DFT results

Ni2Si [Pnma], Ru on Si's site
functional: PBEsol on r²SCAN geometries
magnetic moment of Ru: 0 μB